optB88-vdW//rev-vdW-DF2 run on loss of one H atom from adsorbed CCHO to the Mo(321) surface, leaving CCO* and H* (remark: not checked against measurements) finished: energy change of the surface reaction, each species adsorbed on its own = -0.05 eV
optB88-vdW//rev-vdW-DF2 run on reaction Al(C2H5)3(g) + 1/4 [CuCl]4(g) → Cu(s) + Al(C2H5)2Cl(g) + 1/2 C2H4(g) + 1/2 C2H6(g) (remark: this method missed its lab check, putting depositions too far uphill) finished: ΔE_rxn (electronic) = -1.25 eV, Gibbs reaction energy at 200 °C, all gases at 1 bar each = -1.69 eV, Gibbs reaction energy at 300 °C, all gases at 1 bar each = -1.78 eV, Gibbs reaction energy at 400 °C, all gases at 1 bar each = -1.86 eV
DFT (LDA) run on yttrium-doped wurtzite Ga0.75Sc0.25N (16.7% of cation sites), fully relaxed, single Ga28Sc12Y8N48 SQS (remark: not checked against measurements) finished: static dielectric constant perpendicular to c at fixed strain = 11.81, ε∥(0) for E ∥ c at fixed strain = 16.11
PBE0-D3(BJ)//ωB97X-D3(BJ) run on electron-impact fragmentation of SnCl3(NH2) gas into the cation SnCl2(NH2)⁺ and the atomic anion Cl⁻ (remark: not checked against measurements) finished: thermodynamic threshold energy at 0 K = 8.04 eV
HSE06 on r2SCAN geometries run on amorphous In-Ga-Zn oxide (In:Ga:Zn = 2:1:2), In atom (bonded to 5 O at 2.10 to 2.15 Å), defect-free, quenched sample 3 (remark: such values missed their lab check, which had only other elements; a learned potential made the glass) finished: ¹¹⁵In quadrupole coupling C_Q (eQV_zz/h) = 214 MHz
r2SCAN+rVV10 run on a free-standing (111) film of 5 cation layers cut from polar orthorhombic (Pca21) ZrO2, polar axis c, with 2 H2O taken up on each face per 46 Å² cell (remark: not checked against measurements; it may have no barrier to the lower form; sensitive to the arrangement of H; only metastable; the k-mesh can miss a band edge) finished: bulk-referenced electron affinity (positive polarization face) = 2.14 eV, electron affinity (EA) based on the bulk conduction band edge, on the face with negative polarisation charge = 3.42 eV
DFT-r2SCAN run on corundum (alumina), point defect Ni_{Al}, in the q = +1 charge state finished: distance between Ni and its 3 nearest O neighbours = 1.88 Å, spring constant along the Ni–O axis for each of the 3 nearest O atoms = 8.9 eV/Å², nickel–oxygen separation for the 4th to 6th closest neighbouring oxygen atoms = 1.90 Å, radial spring constant between nickel and the 4th to 6th closest oxygen atoms = 7.4 eV/Å²
scalar-relativistic CCSD(T) run on two-atom system of uncharged Ga and Ba in free space, energies in the center-of-mass system, classical scattering by the repulsive branch of the lowest state identified (remark: not checked against measurements) finished: σMT(E = 100 eV) = 4.97 Å², σMT(E = 300 eV) = 3.03 Å², σMT(E = 1000 eV) = 1.68 Å², σMT(E = 3000 eV) = 0.883 Å²
HSE06 (partly with r2SCAN force constants) + T-matrix and Boltzmann transport run on AlAs (aluminum arsenide), point defect Sb_{Al}, +2 charge state, 1 × 10²⁰ defects per cm³, excluding phonon scattering by free carriers (remark: the same calculation in r2SCAN missed its lab check on dopants that give free carriers; the defect's scattering is probably a little low; from a small supercell, whose images affect the defect strongly) finished: average rate of phonon scattering by defects at 0.5 THz from bond-stiffness changes alone = 0.0032 ns⁻¹, average rate of phonon scattering by defects at 1 THz from bond-stiffness changes alone = 0.084 ns⁻¹, average rate of phonon scattering by defects at 1.5 THz from bond-stiffness changes alone = 0.54 ns⁻¹, average rate of phonon scattering by defects at 2 THz from bond-stiffness changes alone = 2.6 ns⁻¹, average rate of phonon scattering by defects at 3 THz from bond-stiffness changes alone = 41 ns⁻¹, average rate of phonon scattering by defects at 4 THz from bond-stiffness changes alone = 19 ns⁻¹
ωB97M-V/SMD//B3LYP-D4 with no outer waters run on [Ga(OH)4]- (solvent: water), singlet, tetrahedral structure finished: q_IAO(Ga) = 1.33 e, average IAO charge per hydroxide ligand = -0.58 e, partial charge on the most positive H atom from intrinsic atomic orbital analysis = 0.385 e
PBE0-D3(BJ)//ωB97X-D3(BJ) run on gaseous TiHF2⁻, triplet, anion of: difluorohydridotitanium (remark: the singlet is spin-contaminated, so the true gap may differ much) finished: singlet energy relative to the triplet (without ZPE) = 0.20 eV
B2GP-PLYP-D3(BJ)//ωB97X-D3(BJ) run on the gas-phase dissociative electron attachment e⁻ + MoCp2Br2 → MoCp2Br + Br⁻ (remark: not checked against measurements) finished: thermodynamic threshold energy at 0 K = -0.61 eV